Computed values

* Fe (No. 139), neutral B at an interstitial site, cell size N_atoms = 32: PBE density of states within about 0.4 eV of the Fermi level 1.232 states/eV per atom, spin polarisation near the Fermi level 2.23 %, net spin moment of the cell 2.346 μB, largest spin moment on one atom 1.824 μB